r2SCAN ΔSCF on r2SCAN+rVV10 geometries predicts that a surface Mo atom (bonded to 2 O and 10 Mo, and to O of the adsorbate; 1.1 Å below the adsorbate-free surface's top heavy atom) beside intact adsorbed HCOOH on Mo(110) with half a monolayer of O adsorbed at three-fold hollows in a (2×1) pattern (at a coverage of 0.89/nm²) (remark: at best metastable, as a reacted form is lower) has a core-level Mo 3d5/2 binding energy (from the Fermi level, calibrated to one measured line) of 228.40 eV, a core-level Mo 3d5/2 binding-energy shift (relative to the substrate's own line) of 0.50 eV, an initial-state part of the Mo 3d5/2 shift (relative to the substrate's own line) of 0.59 eV and a final-state (screening) part of the Mo 3d5/2 shift (relative to the substrate's own line) of -0.09 eV.